Within GGA-PBEsol, a (001) slab of orthorhombic PRuZr (7.3 Å film) is found to have a surface energy σ of 2.63 J m-2. Within GGA-PBE, the (001) surface of MoAl12 [Im-3] (7.5 Å film) (remark: doubtful: it includes the strain energy of another functional's geometry) is found to have a surface energy σ of 1.12 J m-2. As substituting for Se (site 1 of 3) in InGa3Se3S [P3m1] (1 in 12) was studied in PBE+D3(BJ), where its lattice parameter a equals 3.817 Å, its lattice parameter c equals 15.81 Å, its average bond length at the dopant site (3 nearest neighbors) equals 2.416 Å and its change in average atomic volume equals -0.727 %. A neutral Ga vacancy in AlGa2N3 [Imm2] (30-atom cell) was studied in GGA-PBEsol, where its net spin magnetisation per cell equals 3 μ_B and its maximum atom-resolved spin moment equals 0.445 μ_B. HfTiN [Pmn21] was studied in GGA-PBEsol, where its volume equals 13.6 A^3/atom. V substituting for Ti (site 1 of 2) in BaSr2Ti3O9 [P-3m1] (1 in 9) was studied in r2SCAN meta-GGA, where its substitution energy equals 2.43 eV. A sheet of trigonal vanadium sulfide VS$_{2}$ [P-3m1] (3 layers) was studied in PBE+D3(BJ), where its E$_{vac}$ − E$_{F}$ equals 5.52 eV. Within HSE06 hybrid DFT, a (11-20) slab of rhombohedral AlAs$_{2}$In$_{4}$P$_{3}$ [R3m] (6.3 Å film) is found to have an E$_{vac}$ − E$_{VBM}$ of 5.60 eV. Within GGA-PBEsol, a (11-20) slab of rhombohedral AsIn$_{2}$P [R3m] (6.3 Å film) is found to have an E$_{vac}$ − E$_{CBM}$ of 4.61 eV. monoclinic BiGa$_{3}$InPSb$_{2}$ [Cm] was studied in GGA-PBEsol (remark: doubtful: it includes the strain energy of another functional's geometry), where its mixing energy relative to InGa$_{3}$PSb$_{3}$ and InGa$_{3}$PBi$_{3}$ in the R3m structure equals 4.423 meV per atom. Within DFT-LDA, the (110) surface of Fe2CoPd [P4/mmm] (3.9 Å film) is found to have a net magnetic moment μ of 2.01 μB/atom. Within CHGNet 0.3.0+D3(BJ) (machine-learned potential), HfWO5 [Cc] is found to have an arithmetic mean of the Voigt and Reuss shear moduli of 50.04 GPa, a VRH Young's modulus of 126.8 GPa, a maximum phonon frequency at Γ (simulation cell) of 949.5 cm^-1, a Poisson's ratio (Hill) of 0.267, a longitudinal wave speed c$_{L}$ in a polycrystal of 4.331 km/s and a transverse acoustic velocity v$_{T}$ in polycrystalline form of 2.441 km/s.